First-principles data

NiAuSn8 (C222), (010) surface, 22.8 Å film by LDA -> work function φ 4.27 eV